Calculated properties

[GGA-PBEsol] Cd6S5Se in C222, neutral Se-on-S antisite (site 2 of 3), 24-atom cell, from the pure elements: formation enthalpy = 0.2 eV
[SevenNet-0 (machine-learned potential)] BaAlSiF in P4/nmm, neutral F vacancy, 32-atom cell, from the pure elements: formation enthalpy = 5.1 eV
[HSE] monoclinic Al₂GaIn₃Sb₆ in No. 3, neutral In vacancy defect (Vac_In) (site 1 of 2), supercell size: 24 atoms, reference: pure elements (remark: doubtful: it includes the strain energy of another functional's geometry): formation enthalpy = 3.1 eV
[AM05] trigonal Ge₃Si in No. 143, neutral Si vacancy defect (Vac_Si) (site 3 of 3), Ge-rich case, periodic cell with 72 atoms (remark: doubtful: it includes the strain energy of another functional's geometry): formation enthalpy = 2.0 eV
[GGA-PBEsol] Cs2BaSn2Te4 in C2/m, neutral Ba interstitial, 27-atom cell, from the pure elements: formation enthalpy = -0.4 eV
[HSE] orthorhombic Ga₇InP₂As₆ in No. 35, neutral antisite As on the Ga sublattice (As_Ga) (site 1 of 5), supercell size: 32 atoms, reference: pure elements (remark: doubtful: it includes the strain energy of another functional's geometry): formation enthalpy = 2.6 eV
[GGA-PBEsol] monoclinic NiPdFeMn in No. 8, neutral antisite Ni on the Pd sublattice (Ni_Pd), supercell size: 32 atoms, reference: pure elements: formation enthalpy = -0.2 eV
[r2SCAN+D4] AlNaP₂Se₆, neutral antisite Al on the Na sublattice (Al_Na) in a sheet, supercell size: 40 atoms, reference: pure elements (remark: doubtful: it includes the strain energy of another functional's geometry): formation enthalpy = 3.0 eV
[optPBE-vdW] triclinic AlSeO₄F in No. 2, neutral F vacancy defect (Vac_F), supercell size: 28 atoms, reference: pure elements (remark: doubtful: it includes the strain energy of another functional's geometry): formation enthalpy = 5.1 eV
[r2SCAN+rVV10] tetragonal AlFe₂Cr in No. 123, neutral antisite Al on the Cr sublattice (Al_Cr), supercell size: 32 atoms, reference: pure elements (remark: doubtful: the cells may be in different spin or electronic states, so their differences needn't come from the stated change): formation enthalpy = -1.7 eV
[MS1] rhombohedral Pt₃Ca₂Sb in No. 166, neutral antisite Ca on the Sb sublattice (Ca_Sb), supercell size: 24 atoms, reference: pure elements (remark: doubtful: it includes the strain energy of another functional's geometry): formation enthalpy = 1.8 eV
[MACE-MPA-0 (machine-learned potential)] Pt2NiCu5 in Pmmm, neutral Cu-on-Pt antisite, 32-atom cell, from the pure elements: formation enthalpy = 0.4 eV